First-principles data

Task: estimate the PBE0-D3(BJ)//ωB97X-D3(BJ) result for the gas-phase insertion WH2Cp2 + SiHCl → WH(SiH2Cl)Cp2 (remark: the same calculation in ωB97M-V missed its lab check on transition metals' reaction enthalpies).
Answer: molar reaction enthalpy Δ_rH at T = 298 K -261.1 kJ mol⁻¹